Within transition-state theory on ωB97M-V//r2SCAN+rVV10, the reaction HfCp(NMe2)3 → Hf(C5H5)(NMe2)2* + NMe2* (HfCp(NMe2)3 = (cyclopentadienyl)tris(dimethylamido)hafnium) on a-HfO<sub>2</sub> with 6.7 F/nm² (at a gas pressure of 10 Pa, in a 1.19 nm² simulation cell) (remark: r2SCAN+rVV10 missed its lab check on sticking probabilities; a higher saddle may lie on the way; no saddle was found; one patch of a glass that a learned potential made; the product can fall back, so it assumes a further step that takes 1 s; the slab has a lower form) is found to have a lg(r<sub>net</sub> / s⁻¹) per site, competing pathways excluded, T = 150 °C of 4.1, a lg(r<sub>net</sub> / s⁻¹) per site, competing pathways excluded, T = 250 °C of 4.1, a lg(r<sub>net</sub> / s⁻¹) per site, competing pathways excluded, T = 350 °C of 3.2 and a lg(r<sub>net</sub> / s⁻¹) per site, competing pathways excluded, T = 450 °C of 0.5.
Within transition-state theory on r2SCAN+rVV10, the reaction MoCl5 → MoCl4* + Cl* at a full inhibitor layer of phenol (bound by phenol → C6H5O* + ½ H2; 5.6 per nm²) on pristine TiN(100) (at a gas pressure of 10 Pa, in a 1.78 nm² simulation cell) (remark: not checked against measurements; from a constrained structure, not a true saddle; the top may be a constrained point on the way into the layer; with estimated vibrations) is found to have a log10 γ (γ = reaction probability per collision) at 400 °C of -33.0.
Within transition-state theory on rev-vdW-DF2//r2SCAN+rVV10, Mo(CO)6 adsorbed on a full inhibitor layer of octylphosphonic acid (bound by OctPO3H2 + OH* → PC8H18O3* + H2O; 4.1 per nm²), less one molecule per cell, on a-SiO<sub>2</sub> (4.1 OH/nm²) (at a gas pressure of 10 Pa, in a 1.45 nm² simulation cell) (remark: not checked against measurements; one patch of a glass that a learned potential made; the reference layer relaxed to a lower form; the slab has a lower form; with estimated vibrations) is found to have a log10 of the equilibrium fractional coverage of the molecular (non-dissociated) precursor state at 250 °C, ignoring its reactions of -9.2.